Calculations on Na₂ZnCoF₆ (space group P2₁/c, no. 14) with HSE06 yield a theoretical smallest direct gap of 5.02 eV.
With r2SCAN, we obtain for ScTi₅N₆ (space group C2/m, no. 12) a bulk modulus B0 of 281 GPa.
Calculations on NaBa2CeS4 (space group P2/m) with HSE06 yield a theoretical band gap of 2.42 eV.
Calculations on Sc₅IrCu₄ (space group P4/mmm, no. 123) with r2SCAN yield a Sc 3d projected DOS at the Fermi level (states/eV per Sc atom) of 0.67, an Ir 5d projected DOS at the Fermi level (states/eV per Ir atom) of 0.24 and a Cu 3d projected DOS at the Fermi level (states/eV per Cu atom) of 0.11.